With DFT (PBE), we obtain for GaSc [Pm$\bar{3}$m, No. 221] a DOS near E$_F$ (about ±0.2 eV) of 0.470 states/eV per atom, an average electron speed at the Fermi level of 4.039 10⁵ m/s, a Hill shear modulus of 31.32 GPa, a Hill-averaged Young's modulus of 82.70 GPa, a stiffness matrix element C11 of 89.41 GPa and a stiffness matrix element C12 of 70.17 GPa.
With optB88-vdW, we obtain for Mn$_2$ScInO$_6$ [P$\bar{3}$m1, No. 164] (spins ferromagnetic) a DOS near E$_F$ (about ±0.2 eV) of 0.145 states/eV per atom, a spin polarisation near the Fermi level of -33.81 % and a largest local magnetic moment (spin contribution) of 3.367 μB.
Calculations on IrCo2Ni [P4/mmm] (at 8 GPa) with WC yield a DOS near E$_F$ (about ±0.2 eV) of 1.509 states/eV per atom, an average electron speed at the Fermi level of 2.637 10⁵ m/s, a spin polarisation near the Fermi level of -30.91 % and a largest local magnetic moment (spin contribution) of 1.441 μB.
Calculations on hexagonal NbWTe4 [#187] with DFT-LDA yield a DOS near E$_F$ (about ±0.2 eV) of 0.558 states/eV per atom.